First-principles data

| formula | space group | functional | result |
|---|---|---|---|
| PtNiS2Br2 | P-3m1 | r2SCAN+rVV10 | ΔH_f -0.56 eV atom⁻¹ |
| Nb2ZrSbTe6(211) | I4/mmm | r2SCAN+rVV10 | surface energy γ 0.87 J m⁻² |
| scheelite-type lead molybdate | - | r2SCAN with independent particles and HSE06's gap | V-number 17.9; polarization-dependent absorption edge shift 0.51 eV; IPA optical dielectric constant 5.13; photovoltaic efficiency limit for an absorber thickness of 500 nm 0.1 %; optical absorption coefficient α at 589 nm 0.00 per μm |
| Ti2CdCaO6 | P21/m | r2SCANh | ΔH_f -3.01 eV atom⁻¹ |